Simulation summary

Crystal & Space group & System & Theory & Remark & Result \\
\hline
wurtzite AlN & - & complex of an Al-site vacancy and a C-on-N substitution, net spin 0 μB at charge 0 and 1 μB at charge -1, in a metastable form at charge -1 & HSE & it has rearranged away from the named sites; one charge is never the lowest (negative U); the same atoms are lower as another defect; such energies were too low in their lab check & photon energy of vertical emission on electron capture at charge 0, if radiative 0.63 eV; E_opt (vertical), electron photoionization to the conduction band from charge -1 2.46 eV; vertical luminescence energy for valence-band hole capture, initial defect charge -1 3.13 eV; E_abs for hole photoemission to the valence band from q = 0 (vertical) 4.97 eV \\
α-Al₂O₃ & - & Ta at an interstitial site, net spin 1 μB at charge +4 and 0 μB at charge +3 & r²SCAN & the same atoms are lower as another defect; an unsure charge correction; such energies were too low in their lab check & photon energy of vertical emission on electron capture at charge +4, if radiative 1.89 eV; E_opt (vertical), electron photoionization to the conduction band from charge +3 5.66 eV; vertical luminescence energy for valence-band hole capture, initial defect charge +3 1.49 eV; E_abs for hole photoemission to the valence band from q = +4 (vertical) 5.26 eV \\
alpha-quartz SiO₂ & P3₂21 & complex of a Zr-on-Si substitution and a S-on-O substitution, net spin 1 μB at charge +1 and 0 μB at charge 0 & HSE & it has rearranged away from the named sites; such energies were too low in their lab check & photon energy of vertical emission on electron capture at charge +1, if radiative 4.08 eV; E_opt (vertical), electron photoionization to the conduction band from charge 0 7.09 eV; vertical luminescence energy for valence-band hole capture, initial defect charge 0 0.74 eV; E_abs for hole photoemission to the valence band from q = +1 (vertical) 3.74 eV \\
A-type La₂O₃ & - & F-on-O substitution, on the O site with 6 La neighbours at a mean 2.73 Å, net spin 1 μB at charge 0 and 0 μB at charge -1, in a metastable form at charge -1 & HISS & the host also self-traps holes; such values missed their lab check & vertical luminescence energy for valence-band hole capture, initial defect charge -1 4.97 eV \\
ordered Hf₀.₅Zr₀.₅O₂ & Pc & Au-on-Hf substitution, net spin 0 μB at charge -3 and 1 μB at charge -4 & r²SCAN & it has rearranged away from the named sites; one charge is never the lowest (negative U); the host also self-traps holes; such energies were too low in their lab check & vertical luminescence energy for valence-band hole capture, initial defect charge -4 2.93 eV \\
cubic Y₂O₃ & Ia3̄ & Sb-on-Y substitution, on the Y site with 6 O neighbours at a mean 2.28 Å, net spin 0 μB at charge +2 and 1 μB at charge +1 & r²SCAN & one charge is never the lowest (negative U); such energies were too low in their lab check & photon energy of vertical emission on electron capture at charge +2, if radiative 0.67 eV; E_opt (vertical), electron photoionization to the conduction band from charge +1 3.38 eV \\
4H-SiC & P63mc & B on C's site next to Mg on Si's site, on the hexagonal site of Si and the quasi-cubic site of C, net spin 2 μB at charge +1 and 1 μB at charge 0, in a metastable form at charge +1 & HISS & one charge is never the lowest (negative U); such values missed their lab check & photon energy of vertical emission on electron capture at charge +1, if radiative 2.80 eV; E_opt (vertical), electron photoionization to the conduction band from charge 0 3.61 eV; vertical luminescence energy for valence-band hole capture, initial defect charge 0 0.08 eV; E_abs for hole photoemission to the valence band from q = +1 (vertical) 0.88 eV \\
beta-Ga2O3 & C2/m & interstitial H next to interstitial O, net spin 1 μB at charge +2 and 0 μB at charge +1 & HISS & the pair isn't bound at some charges; such values missed their lab check & photon energy of vertical emission on electron capture at charge +2, if radiative 2.10 eV \\